PBE+D4 gives MgO [Fm-3m] (+6.75% shear strain between [001] and [110]) an E(ε) − E(0) of 19.67 meV/atom and a τ of 9.953 GPa.
PBE+D3 predicts that ZnO [F-43m] (+2.4% biaxial strain in the (001) plane, other dimensions held) has an E(ε) − E(0) of 10.84 meV/atom and a mean in-plane normal stress in the tension-positive convention of 5.640 GPa.